[PBEsol on HSE06 geometries] wurtzite GaN [P63mc], substitutional iron impurity at the gallium site paired with a substitutional oxygen impurity at the nitrogen site, charge 0, spin 2, about Cs symmetry, nucleus: Ga with 4 N at 1.91 to 1.97 Å, 3.18 Å from the atom with the most spin, mean of 2 alike: quadrupole coupling eQVzz/h of ⁶⁹Ga = -9.83 MHz, net spin on the atom (in its Voronoi cell) = 0.007 electrons
[ωB97M-V/C-PCM//B3LYP-D4] breaking of the Hf-O bond in a cluster model of HfO2, Hf(OH)3-OHf(OH)3, on reaction with H3PO4 in the aqueous phase, no added explicit water, 1 mol L⁻¹ etchant, pathway initiated by coordination of the incoming group at the metal (remark: this method missed its lab check; in ωB97M-V/SMD it lies below a neighboring minimum, so is no barrier from that side; includes the metal's uptake of water; the metal may hold too few waters; forms with a further bridge, which can be much lower, were left out): Gibbs energy of the first transition state relative to the separated reactants (Hf-O forms, 25 °C) = -12.2 kJ/mol, Gibbs energy of the second transition state relative to the separated reactants (H transfer, 25 °C) = -23.9 kJ/mol, Gibbs energy of the third transition state relative to the separated reactants (H transfer, 25 °C) = -44.8 kJ/mol